Computed values

Task: estimate the RPBE result for W diffusion along the coincidence interface of Ru(0001) with Al-terminated α-Al2O3(0001) (3:1 surface unit cells, twist angle 30°, in-plane strain in Al₂O₃ of -1.6% and -1.6%) (remark: the same calculation in r2SCAN missed its lab check; an idealized interface; not relaxed in its magnetic state; the cell's two interfaces act on each other across the thin layer).
Answer: energy of the W_Ru–V_Ru pair relative to the most stable W state there 0.79 eV